Simulation summary

Calculations on a Σ3(111) grain boundary in Mo with S for its tight atom with LDA (VASP, on a learned potential's structure) yield an energy of segregation per defect of -2.20 eV and an interfacial energy of the grain boundary of -0.0485 J/m^2.

Calculations on a (10-15) grain boundary in Ru with interstitial S at site 1 with LDA (VASP, on a learned potential's structure) yield an energy of segregation per defect of -2.03 eV and an interfacial energy of the grain boundary of 1.10 J/m^2.